Q: What does transition-state theory on RPBE with PBEsol's prefactor give for a single Bi adatom at a close-packed step of Rh(100) (remark: the same calculation in r2SCAN+rVV10 missed its lab check on barriers)?
A: The Γ_hop per path on the terrace at 25 °C is 0.11 s⁻¹, the Γ_hop per path on the terrace at 100 °C is 49 s⁻¹, the Γ_hop per path on the terrace at 250 °C is 53000 s⁻¹ and the Γ_hop per path on the terrace at 400 °C is 2.5e+06 s⁻¹.